compound  symmetry  system  functional  result
monoclinic W$_6$MoN$_7$  #8  -0.5% uniaxial strain parallel to [010]  DFT (PBE)  longest N–neighbour distance in the first coordination sphere 2.244 angstrom; mean transverse normal strain 0.124 %
triclinic Si$_2$GeN$_4$  #1  +0.5% uniaxial strain parallel to [010]  DFT (PBEsol)  longest N–neighbour distance in the first coordination sphere 1.861 angstrom; mean transverse normal strain -0.126 %
orthorhombic boron nitride  #42  -1% uniaxial strain parallel to [010]  rev-vdW-DF2  longest N–neighbour distance in the first coordination sphere 1.450 angstrom; mean transverse normal strain -0.001 %
Sn3GeSi2N8  Pm  +1.5% biaxial strain in the (010) plane  DFT (PBEsol)  longest N–neighbour distance in the first coordination sphere 2.049 angstrom; ε$_{zz}$ (z normal to the (010) plane) -0.615 %
beta-NaFeO2-type zinc germanium dinitride  -  +0.5% biaxial strain parallel to (001)  DFT (PBE)  longest N–neighbour distance in the first coordination sphere 2.074 angstrom; ε$_{zz}$ (z normal to the (001) plane) -0.240 %
monoclinic AlP$_2$N$_3$  #12  +0.5% biaxial strain parallel to (001)  rev-vdW-DF2  longest N–neighbour distance in the first coordination sphere 1.887 angstrom; ε$_{zz}$ (z normal to the (001) plane) -0.514 %
monoclinic Zr$_6$CN$_5$  #10  +1.2% uniaxial strain parallel to [100]  DFT (r2SCAN)  longest N–neighbour distance in the first coordination sphere 2.348 angstrom; mean transverse normal strain -0.294 %
orthorhombic ordered Hf$_{0.6}$Zr$_{0.4}$N  #71  -2% biaxial strain parallel to (100)  DFT (r2SCAN)  longest N–neighbour distance in the first coordination sphere 2.302 angstrom; ε$_{zz}$ (z normal to the (100) plane) 1.435 %
Ta3CN2  Amm2  +1.5% biaxial strain in the (010) plane  DFT (PBEsol)  longest N–neighbour distance in the first coordination sphere 2.194 angstrom; ε$_{zz}$ (z normal to the (010) plane) -1.011 %
orthorhombic Ti$_2$N$_2$O  #36  -4.5% uniaxial strain parallel to [100]  DFT (PBE)  longest N–neighbour distance in the first coordination sphere 1.924 angstrom; mean transverse normal strain 1.950 %
orthorhombic Ga$_5$N$_2$As$_3$  #44  at 6 gigapascals  DFT (r2SCAN)  longest N–neighbour distance in the first coordination sphere 2.076 angstrom; relative volume variation -5.520 %
GeSi5N8  Pm  +1% biaxial strain in the (001) plane  DFT (r2SCAN)  longest N–neighbour distance in the first coordination sphere 1.837 angstrom; ε$_{zz}$ (z normal to the (001) plane) -0.748 %
monoclinic Ge$_2$SiN$_4$  #6  +2% biaxial strain parallel to (001)  DFT (PBEsol)  longest N–neighbour distance in the first coordination sphere 1.884 angstrom; ε$_{zz}$ (z normal to the (001) plane) -1.612 %
orthorhombic YSc$_2$N$_3$  #63  -0.75% uniaxial strain parallel to [010]  DFT (PBE)  longest N–neighbour distance in the first coordination sphere 2.373 angstrom; mean transverse normal strain 0.304 %
monoclinic YSc$_2$In$_2$N$_5$  #8  -3% biaxial strain parallel to (001)  DFT (PBE)  longest N–neighbour distance in the first coordination sphere 2.599 angstrom; ε$_{zz}$ (z normal to the (001) plane) 2.685 %
orthorhombic AlB$_3$N$_4$  #44  at 0.5 gigapascals  PBE+D3(BJ)  longest N–neighbour distance in the first coordination sphere 1.568 angstrom; relative volume variation -1.695 %
orthorhombic NbVN$_2$  #51  -  DFT (PBE)  longest N–neighbour distance in the first coordination sphere 2.157 angstrom
Ti6CN5  P2/m  +1.5% uniaxial strain along [010]  DFT (r2SCAN)  longest N–neighbour distance in the first coordination sphere 2.163 angstrom; mean transverse normal strain -0.332 %
Ta3Nb5N8  Pm  at 4 GPa  DFT (PBEsol)  longest N–neighbour distance in the first coordination sphere 2.206 angstrom; relative volume variation -1.114 %
In3Ga2AlN6  Cm  +1% uniaxial strain along [001]  DFT (PBE)  longest N–neighbour distance in the first coordination sphere 2.248 angstrom
orthorhombic ordered Ge$_{1.5}$Si$_{1.5}$N$_4$  #44  +0.75% uniaxial strain parallel to [100]  DFT (PBE)  longest N–neighbour distance in the first coordination sphere 2.010 angstrom; mean transverse normal strain -0.136 %
NaNO2  Imm2  -  DFT (PBEsol)  longest N–neighbour distance in the first coordination sphere 1.262 angstrom
monoclinic Sc$_2$In$_3$GaN$_6$  #8  +1.2% biaxial strain parallel to (001)  DFT (PBEsol)  longest N–neighbour distance in the first coordination sphere 2.442 angstrom; ε$_{zz}$ (z normal to the (001) plane) -0.952 %
Sc2InAl2N5  Immm  at 6 GPa  DFT (PBEsol)  longest N–neighbour distance in the first coordination sphere 2.253 angstrom; relative volume variation -2.589 %